Calculated properties

Within PBEsol, the (001) surface of Ge2 Si5 (C2/m) (hydrogen-terminated film, 17.6 Å thick) is found to have a calculated E_g of 0.60 eV.

Within r2SCAN+SOC, a neutral Ta interstitial in C1 Si1 Ta1 V1 (P-3m1) (supercell of 32 atoms) is found to have a D(E) averaged from about 0.4 eV below to about 0.4 eV above E_F of 0.442 states/eV per atom.

The (100) surface of HfS (I41md) (11.8 Å film) was studied in HSE06 (remark: doubtful: it includes the strain energy of another functional's geometry), where its surface energy equals 1.75 J/m^2.

Within PBEsol, Ge1 Mo1 Si1 (P4/mmm) is found to have an enthalpy of formation of -0.41 eV per atom.

Within N12, Ag3 In7 Sn2 (P3m1) is found to have a D(E) averaged from about 0.4 eV below to about 0.4 eV above E_F of 0.389 states/eV per atom.

The (110) surface of Cu2 Ga1 Mn1 (Fm-3m) (film thickness 6.2 Å) was studied in BEEF-vdW (remark: doubtful: it includes the strain energy of another functional's geometry), where its surface energy equals 1.22 J/m^2.

Mo3 Ta2 V1 (R-3m) was studied in r²SCAN, where its D(E) averaged from about 0.4 eV below to about 0.4 eV above E_F equals 0.724 states/eV per atom and its enthalpy of mixing ΔH_mix from the Fd-3m end members TaV2 and TaMo2 equals -67.76 meV/atom.

Within PET-MAD-S 1.6+D3(BJ) (machine-learned potential), Br1 Po1 Sb1 (P3m1) (remark: without LO-TO splitting) is found to have an ω_max(Γ) of 169 1/cm.

BaSr2Zn (P4/mmm) was studied in PBEsol, where its compression modulus equals 16 GPa.

Within r²SCAN, Ca1 O6 Pd1 Se1 (P312) is found to have an average volume per atom of 12.1 Å3/atom.

Within optB88-vdW, a Li-for-Ag substitution in Ag1 C1 N1 O1 (P21/m) (substitution level 1/8) is found to have a calculated largest E_g near the Fermi energy of 3.103 eV and a calculated energy separation between the highest filled and lowest empty states of 3.103 eV.

The (010) surface of Al3 As1 In1 Sb3 (Cm) (film thickness 10.8 Å) was studied in HSE06, where its calculated smallest direct gap equals 1.468 eV.

A neutral Ga vacancy (site 2 of 3) in Sc2RhGa8 (Cmmm) (33-atom cell, from the pure elements) was studied in r²SCAN, where its E_form equals 1.06 eV.

Si substituting for O (4-fold site) in PbO2 (Pnma) (1 in 16) was studied in HSE06 (remark: doubtful: the average over energy may be far from the value at the Fermi level itself, and can even change the other way), where its D(E) averaged from about 0.4 eV below to about 0.4 eV above E_F equals 0.015 states/eV per atom.

Within r2SCAN+SOC, Au1 Pt1 Ti1 (I4mm) is found to have a D(E) averaged from about 0.2 eV below to about 0.2 eV above E_F of 0.431 states/eV per atom and a Fermi velocity averaged over the Fermi surface of 4.250 10⁵ m/s.

Nb4CrN5 (I4/m) was studied in r2SCAN+rVV10, where its average volume per atom equals 10.4 Å3/atom.